Relaxed structures from a DFT study of Be on Si's site at the Lomer edge dislocation in Si (Fd-3m)

They can include metastable forms and reference structures, such as a clean host or a free molecule. Learned potentials proposed many of the starting structures, and made any amorphous part.

The defect in the dipole's cell (BeSi559), relaxed in r2SCAN:
560
Lattice="19.118 -19.3038 -1.9265 19.1181 19.3038 1.9234 0 0 15.3992" pbc="T T T"
Si 19.504 -6.27 -0.114
Si 19.2 -17.248 -0.002
Si 21.215 -15.862 -0.004
Si 17.392 -15.838 -0.005
Si 15.923 -11.663 -0.01
Si 19.635 -11.725 -0.003
Si 23.459 -11.729 0.001
Si 12.141 -11.55 -0.004
Si 25.441 -10.367 -0.005
Si 10.207 -10.289 0
Si 14.075 -10.284 -0.006
Si 17.808 -10.279 -0.044
Si 21.558 -10.326 -0.036
Si 8.275 -6.471 0
Si 12.121 -6.469 -0.002
Si 15.84 -6.304 -0.014
Si 23.367 -6.173 -0.016
Si 27.34 -6.036 -0.004
Si 31.271 -6.035 -0.003
Si 10.198 -5.237 -0.001
Si 6.491 -5.023 0
Si 13.911 -5.021 -0.003
Si 17.617 -4.818 0.004
Si 21.349 -4.831 0.005
Si 25.269 -4.75 -0.004
Si 33.334 -4.741 -0.003
Si 29.305 -4.575 -0.002
Si 9 -1.243 -0.001
Si 11.381 -1.243 0
Si 5.408 -0.764 0
Si 14.967 -0.764 -0.003
Si 1.539 -0.709 -0.001
Si 18.837 -0.715 -0.002
Si 22.713 -0.676 -0.003
Si 35.905 -0.667 -0.004
Si 26.664 -0.546 -0.003
Si 31.964 -0.545 -0.003
Si 18.849 -18.592 1.922
Si 17.585 -14.483 1.921
Si 21.395 -14.493 1.922
Si 19.534 -13.1 1.916
Si 23.396 -13.133 1.921
Si 15.839 -12.982 1.914
Si 10.198 -9.009 1.925
Si 14.061 -9.003 1.921
Si 17.803 -8.975 1.905
Si 21.534 -8.95 1.906
Si 25.439 -8.931 1.92
Si 29.307 -8.925 1.922
Si 8.265 -7.747 1.925
Si 12.135 -7.744 1.923
Si 15.912 -7.615 1.913
Si 23.456 -7.568 1.916
Si 19.631 -7.52 1.889
Si 27.368 -7.483 1.922
Si 10.193 -3.992 1.924
Si 6.582 -3.722 1.925
Si 13.803 -3.72 1.921
Si 17.374 -3.458 1.913
Si 21.205 -3.444 1.913
Si 25.156 -3.346 1.919
Si 33.462 -3.342 1.922
Si 29.311 -3.112 1.922
Si 8.504 -2.478 1.924
Si 11.881 -2.476 1.924
Si 4.985 -2.098 1.925
Si 15.398 -2.089 1.926
Si 19.195 -2.054 1.925
Si 23.051 -2.024 1.923
Si 35.568 -2.02 1.921
Si 27.054 -1.898 1.922
Si 31.567 -1.895 1.922
Si 7.935 1.897 1.924
Si 12.442 1.898 1.924
Si 3.936 2.024 1.924
Si 16.444 2.021 1.924
Si 20.305 2.049 1.923
Si 24.106 2.092 1.923
Si 34.525 2.1 1.92
Si 27.632 2.478 1.92
Si 31.009 2.48 1.921
Si 10.188 3.114 1.924
Si 6.041 3.346 1.924
Si 14.339 3.343 1.925
Si 18.29 3.434 1.925
Si 22.121 3.455 1.926
Si 25.709 3.718 1.923
Si 32.931 3.727 1.919
Si 29.322 3.996 1.921
Si 8.251 7.488 1.925
Si 12.127 7.485 1.924
Si 16.035 7.57 1.925
Si 19.879 7.561 1.925
Si 23.615 7.621 1.924
Si 27.386 7.748 1.923
Si 10.189 8.928 1.924
Si 14.055 8.934 1.924
Si 17.955 8.955 1.925
Si 21.725 8.982 1.924
Si 25.462 9.01 1.924
Si 23.681 12.994 1.924
Si 16.109 13.136 1.924
Si 19.976 13.108 1.924
Si 18.111 14.497 1.923
Si 21.927 14.487 1.923
Si 19.2 -17.249 3.847
Si 21.216 -15.864 3.846
Si 17.392 -15.84 3.846
Si 15.905 -11.675 3.843
Si 19.631 -11.736 3.843
Si 23.463 -11.729 3.845
Si 12.134 -11.552 3.847
Si 25.443 -10.365 3.846
Si 10.2 -10.291 3.849
Si 14.061 -10.288 3.846
Si 17.791 -10.307 3.835
Si 21.549 -10.334 3.838
Si 8.273 -6.472 3.85
Si 12.117 -6.47 3.848
Si 15.829 -6.307 3.842
Si 19.528 -6.198 3.837
Si 23.39 -6.167 3.844
Si 27.346 -6.035 3.847
Si 31.272 -6.035 3.847
Si 10.195 -5.237 3.849
Si 6.489 -5.023 3.85
Si 13.903 -5.019 3.846
Si 17.584 -4.807 3.843
Si 21.391 -4.802 3.847
Si 25.283 -4.74 3.847
Si 33.335 -4.74 3.847
Si 29.309 -4.572 3.847
Si 9 -1.244 3.849
Si 11.381 -1.243 3.849
Si 5.409 -0.765 3.849
Si 14.965 -0.761 3.848
Si 1.54 -0.709 3.849
Si 18.839 -0.711 3.847
Si 22.718 -0.671 3.847
Si 35.905 -0.667 3.846
Si 26.666 -0.546 3.847
Si 31.964 -0.545 3.846
Si 7.543 0.546 3.849
Si 3.602 0.67 3.849
Si 20.657 0.707 3.85
Si 24.532 0.762 3.849
Si 34.098 0.767 3.845
Si 28.127 1.244 3.846
Si 30.51 1.246 3.846
Si 10.188 4.575 3.849
Si 14.214 4.741 3.85
Si 18.109 4.805 3.85
Si 21.927 4.811 3.85
Si 25.612 5.019 3.849
Si 33.029 5.03 3.842
Si 29.322 5.242 3.846
Si 8.227 6.039 3.849
Si 12.152 6.037 3.849
Si 16.108 6.167 3.85
Si 23.685 6.306 3.85
Si 27.399 6.472 3.848
Si 31.247 6.478 3.845
Si 17.955 10.346 3.849
Si 21.724 10.319 3.849
Si 25.458 10.294 3.849
Si 14.055 10.37 3.849
Si 16.036 11.733 3.849
Si 19.878 11.74 3.849
Si 23.613 11.68 3.849
Si 12.127 11.821 3.849
Si 22.117 15.844 3.848
Si 18.291 15.868 3.848
Si 20.307 17.251 3.847
Si 12.835 0.55 3.85
Si 16.779 0.669 3.85
Si 6.167 4.742 3.851
Si 19.976 6.192 3.85
Si 18.849 -18.593 5.772
Si 17.584 -14.484 5.77
Si 21.395 -14.494 5.771
Si 19.533 -13.102 5.77
Si 23.393 -13.129 5.772
Si 15.833 -12.988 5.769
Si 10.196 -9.01 5.774
Si 14.056 -9.005 5.771
Si 17.79 -8.98 5.766
Si 21.547 -8.954 5.771
Si 25.443 -8.932 5.773
Si 29.308 -8.925 5.773
Si 8.264 -7.747 5.775
Si 12.132 -7.744 5.774
Si 15.903 -7.615 5.771
Si 23.464 -7.565 5.773
Si 19.63 -7.55 5.77
Si 27.37 -7.482 5.773
Si 10.192 -3.992 5.774
Si 6.581 -3.721 5.774
Si 13.802 -3.72 5.772
Si 17.38 -3.459 5.769
Si 21.209 -3.437 5.773
Si 25.16 -3.343 5.773
Si 33.462 -3.343 5.772
Si 29.313 -3.111 5.773
Si 8.503 -2.478 5.774
Si 11.88 -2.476 5.774
Si 4.984 -2.098 5.774
Si 15.398 -2.092 5.772
Si 19.196 -2.051 5.775
Si 23.055 -2.021 5.774
Si 35.568 -2.02 5.771
Si 27.057 -1.895 5.773
Si 31.567 -1.894 5.772
Si 7.936 1.896 5.775
Si 12.44 1.899 5.774
Si 3.937 2.022 5.774
Si 16.445 2.021 5.775
Si 20.304 2.049 5.775
Si 24.105 2.091 5.775
Si 34.525 2.1 5.77
Si 27.632 2.478 5.771
Si 31.008 2.481 5.771
Si 10.188 3.115 5.774
Si 6.043 3.344 5.774
Si 14.339 3.343 5.775
Si 18.29 3.434 5.776
Si 22.121 3.454 5.777
Si 25.708 3.717 5.775
Si 32.931 3.727 5.768
Si 29.32 3.996 5.771
Si 8.252 7.487 5.774
Si 12.126 7.485 5.774
Si 16.035 7.569 5.775
Si 19.878 7.561 5.775
Si 23.613 7.62 5.774
Si 27.382 7.747 5.773
Si 10.189 8.929 5.774
Si 14.054 8.935 5.774
Si 17.954 8.955 5.774
Si 21.723 8.982 5.774
Si 25.458 9.008 5.774
Si 23.68 12.994 5.773
Si 16.11 13.136 5.774
Si 19.975 13.108 5.774
Si 18.111 14.497 5.773
Si 21.927 14.487 5.773
Si 19.2 -17.249 7.696
Si 21.215 -15.864 7.697
Si 17.392 -15.841 7.696
Si 15.903 -11.676 7.695
Si 19.63 -11.736 7.696
Si 23.462 -11.729 7.699
Si 12.134 -11.552 7.697
Si 25.442 -10.365 7.7
Si 10.2 -10.291 7.699
Si 14.061 -10.288 7.698
Si 17.789 -10.309 7.697
Si 21.548 -10.335 7.705
Si 8.273 -6.471 7.699
Si 12.116 -6.47 7.698
Si 15.827 -6.308 7.698
Si 19.526 -6.199 7.701
Si 23.389 -6.168 7.702
Si 27.346 -6.035 7.699
Si 31.272 -6.035 7.698
Si 10.195 -5.237 7.699
Si 6.489 -5.023 7.7
Si 13.902 -5.019 7.699
Si 17.584 -4.808 7.699
Si 21.39 -4.804 7.701
Si 25.282 -4.741 7.699
Si 33.335 -4.74 7.697
Si 29.308 -4.573 7.698
Si 9 -1.245 7.699
Si 11.381 -1.243 7.699
Si 5.409 -0.765 7.699
Si 14.965 -0.761 7.696
Si 1.54 -0.71 7.699
Si 18.839 -0.713 7.7
Si 22.715 -0.674 7.701
Si 35.904 -0.667 7.696
Si 26.665 -0.546 7.699
Si 31.963 -0.545 7.697
Si 7.544 0.545 7.699
Si 12.835 0.55 7.697
Si 3.602 0.669 7.699
Si 16.779 0.668 7.7
Si 20.656 0.706 7.702
Si 24.53 0.759 7.703
Si 34.098 0.767 7.695
Si 28.126 1.244 7.697
Si 30.509 1.246 7.696
Si 10.188 4.575 7.699
Si 6.165 4.744 7.698
Si 14.214 4.741 7.7
Si 18.109 4.805 7.7
Si 21.926 4.811 7.701
Si 25.61 5.019 7.7
Si 33.025 5.027 7.694
Si 29.319 5.241 7.697
Si 8.227 6.04 7.699
Si 12.151 6.037 7.699
Si 16.107 6.167 7.7
Si 19.975 6.192 7.7
Si 23.682 6.306 7.7
Si 27.396 6.471 7.699
Si 31.242 6.476 7.696
Si 17.954 10.346 7.699
Si 21.723 10.319 7.699
Si 25.456 10.293 7.698
Si 14.055 10.37 7.699
Si 16.035 11.733 7.699
Si 19.878 11.74 7.699
Si 23.612 11.68 7.698
Si 12.128 11.821 7.699
Si 22.116 15.843 7.698
Si 18.291 15.867 7.698
Si 20.307 17.251 7.697
Si 18.849 -18.591 9.622
Si 17.585 -14.484 9.619
Si 21.395 -14.493 9.62
Si 19.533 -13.101 9.625
Si 23.395 -13.132 9.624
Si 15.837 -12.985 9.622
Si 10.198 -9.009 9.623
Si 14.06 -9.003 9.622
Si 17.799 -8.979 9.625
Si 21.532 -8.951 9.637
Si 25.438 -8.931 9.626
Si 29.306 -8.925 9.623
Si 8.265 -7.747 9.625
Si 12.135 -7.744 9.624
Si 15.911 -7.615 9.628
Si 23.454 -7.569 9.63
Si 19.627 -7.524 9.65
Si 27.367 -7.483 9.624
Si 10.192 -3.992 9.624
Si 6.581 -3.722 9.624
Si 13.801 -3.719 9.624
Si 17.37 -3.458 9.625
Si 21.199 -3.451 9.637
Si 25.154 -3.348 9.627
Si 33.462 -3.342 9.622
Si 29.31 -3.112 9.624
Si 8.503 -2.478 9.624
Si 11.88 -2.476 9.624
Si 4.984 -2.098 9.624
Si 15.396 -2.088 9.62
Si 19.193 -2.055 9.627
Si 23.047 -2.029 9.629
Si 35.568 -2.02 9.621
Si 27.053 -1.898 9.625
Si 31.566 -1.895 9.622
Si 7.936 1.896 9.623
Si 12.442 1.897 9.624
Si 3.937 2.022 9.623
Si 16.444 2.02 9.625
Si 20.304 2.048 9.626
Si 24.104 2.092 9.626
Si 34.525 2.1 9.619
Si 27.631 2.479 9.622
Si 31.008 2.48 9.622
Si 10.189 3.114 9.624
Si 6.042 3.345 9.623
Si 14.339 3.343 9.625
Si 18.289 3.434 9.625
Si 22.119 3.454 9.627
Si 25.706 3.717 9.625
Si 32.93 3.726 9.62
Si 29.32 3.996 9.623
Si 8.251 7.487 9.625
Si 12.126 7.485 9.624
Si 16.035 7.569 9.625
Si 19.878 7.561 9.625
Si 23.613 7.62 9.624
Si 27.383 7.747 9.623
Si 10.189 8.929 9.625
Si 14.054 8.935 9.624
Si 17.953 8.955 9.624
Si 21.723 8.982 9.624
Si 25.458 9.009 9.624
Si 23.68 12.994 9.623
Si 16.109 13.136 9.624
Si 19.975 13.108 9.623
Si 18.11 14.497 9.623
Si 21.926 14.487 9.623
Si 19.2 -17.248 11.547
Si 21.214 -15.862 11.547
Si 17.392 -15.838 11.546
Si 15.918 -11.668 11.545
Si 19.634 -11.727 11.542
Si 23.456 -11.727 11.545
Si 12.14 -11.549 11.547
Si 10.206 -10.288 11.549
Si 14.074 -10.285 11.549
Si 8.274 -6.471 11.549
Si 12.119 -6.47 11.549
Si 31.27 -6.035 11.548
Si 10.197 -5.237 11.55
Si 6.49 -5.023 11.55
Si 13.907 -5.02 11.548
Si 17.612 -4.817 11.539
Si 33.333 -4.741 11.547
Si 29.304 -4.575 11.548
Si 9 -1.243 11.548
Si 11.381 -1.243 11.549
Si 5.408 -0.765 11.549
Si 14.967 -0.764 11.549
Si 1.539 -0.709 11.549
Si 35.904 -0.667 11.546
Si 26.663 -0.546 11.549
Si 31.964 -0.545 11.547
Si 7.543 0.546 11.549
Si 12.837 0.548 11.549
Si 3.602 0.67 11.549
Si 16.779 0.667 11.55
Si 34.098 0.767 11.545
Si 28.126 1.243 11.547
Si 30.509 1.246 11.546
Si 10.188 4.575 11.549
Si 6.166 4.742 11.547
Si 14.214 4.741 11.55
Si 18.109 4.805 11.55
Si 25.612 5.021 11.549
Si 33.027 5.028 11.545
Si 29.321 5.243 11.547
Si 8.227 6.039 11.55
Si 12.152 6.037 11.549
Si 16.107 6.166 11.55
Si 19.975 6.192 11.55
Si 23.684 6.307 11.549
Si 27.399 6.473 11.548
Si 31.246 6.478 11.546
Si 17.954 10.346 11.549
Si 21.723 10.319 11.549
Si 25.457 10.294 11.548
Si 14.055 10.37 11.549
Si 16.035 11.733 11.549
Si 19.878 11.74 11.549
Si 23.613 11.68 11.548
Si 12.127 11.821 11.549
Si 22.116 15.844 11.548
Si 18.291 15.868 11.548
Si 20.307 17.251 11.547
Si 25.439 -10.367 11.552
Si 17.801 -10.286 11.573
Si 21.554 -10.324 11.581
Si 15.834 -6.304 11.554
Si 19.488 -6.277 11.649
Si 23.365 -6.177 11.563
Si 27.338 -6.037 11.55
Si 21.343 -4.84 11.553
Si 25.266 -4.751 11.551
Si 18.836 -0.716 11.551
Si 22.712 -0.676 11.551
Si 20.654 0.704 11.551
Si 24.528 0.757 11.552
Si 21.927 4.812 11.55
Si 18.849 -18.591 13.472
Si 17.587 -14.482 13.47
Si 21.393 -14.49 13.471
Si 19.533 -13.094 13.47
Si 23.393 -13.128 13.472
Si 15.839 -12.981 13.469
Si 10.208 -9.008 13.474
Si 14.087 -8.997 13.471
Si 17.917 -8.903 13.456
Si 21.422 -8.903 13.474
Si 25.428 -8.927 13.473
Si 29.306 -8.924 13.473
Si 8.272 -7.746 13.475
Si 12.153 -7.744 13.474
Si 15.968 -7.628 13.47
Si 23.416 -7.603 13.475
Be 19.671 -7.516 13.474
Si 27.364 -7.487 13.473
Si 10.192 -3.992 13.474
Si 6.582 -3.721 13.474
Si 13.8 -3.72 13.473
Si 17.372 -3.476 13.471
Si 21.19 -3.46 13.474
Si 25.15 -3.348 13.472
Si 33.461 -3.343 13.472
Si 29.309 -3.113 13.472
Si 8.504 -2.477 13.474
Si 11.88 -2.475 13.474
Si 4.985 -2.098 13.474
Si 15.401 -2.095 13.473
Si 19.187 -2.06 13.475
Si 23.039 -2.035 13.474
Si 35.568 -2.02 13.471
Si 27.05 -1.9 13.473
Si 31.565 -1.895 13.472
Si 7.935 1.897 13.474
Si 12.442 1.897 13.474
Si 3.936 2.024 13.473
Si 16.444 2.02 13.474
Si 20.304 2.049 13.474
Si 24.105 2.093 13.474
Si 34.525 2.1 13.47
Si 27.632 2.479 13.471
Si 31.008 2.48 13.471
Si 10.189 3.114 13.474
Si 6.041 3.346 13.473
Si 14.339 3.343 13.475
Si 18.289 3.434 13.475
Si 22.12 3.455 13.475
Si 25.708 3.718 13.474
Si 32.93 3.726 13.469
Si 29.321 3.996 13.471
Si 8.249 7.488 13.474
Si 12.126 7.485 13.474
Si 16.035 7.569 13.474
Si 19.879 7.561 13.474
Si 23.615 7.621 13.474
Si 27.386 7.749 13.472
Si 10.188 8.928 13.475
Si 14.054 8.934 13.474
Si 17.954 8.955 13.474
Si 21.725 8.982 13.474
Si 25.461 9.01 13.474
Si 23.681 12.994 13.473
Si 16.109 13.136 13.474
Si 19.975 13.108 13.473
Si 18.11 14.497 13.473
Si 21.927 14.487 13.473
Si 7.543 0.546 15.399
Si 12.837 0.548 15.399
Si 3.602 0.67 15.399
Si 16.779 0.667 15.399
Si 20.654 0.704 15.399
Si 24.528 0.758 15.398
Si 34.098 0.768 15.395
Si 28.127 1.243 15.395
Si 30.509 1.245 15.396
Si 10.188 4.576 15.399
Si 6.164 4.745 15.398
Si 14.214 4.741 15.399
Si 18.109 4.805 15.399
Si 21.928 4.812 15.399
Si 25.613 5.021 15.398
Si 33.03 5.029 15.394
Si 29.323 5.242 15.396
Si 8.226 6.039 15.399
Si 12.152 6.037 15.399
Si 16.108 6.166 15.399
Si 19.976 6.192 15.4
Si 23.685 6.307 15.399
Si 27.401 6.474 15.397
Si 31.248 6.479 15.395
Si 17.956 10.346 15.399
Si 21.726 10.319 15.399
Si 25.462 10.294 15.398
Si 14.056 10.37 15.399
Si 16.037 11.733 15.399
Si 19.88 11.74 15.398
Si 23.616 11.68 15.398
Si 12.127 11.82 15.399
Si 22.117 15.844 15.398
Si 18.291 15.868 15.398
Si 20.307 17.251 15.397
